First-principles data

RPBE gives Pd diffusion within the Σ5 symmetric tilt grain boundary with (210) boundary plane and [001] tilt axis in fcc Ir (remark: the same calculation in r2SCAN missed its lab check) a substitutional Pd energy relative to the most stable Pd site there of 0.00 eV, an energy difference between the substitutional Pd–vacancy pair on Ir sites and the most stable state of Pd there of 1.22 eV and a relative energy of the Pd interstitial or interstitialcy, referenced to the most stable Pd state there of 1.64 eV.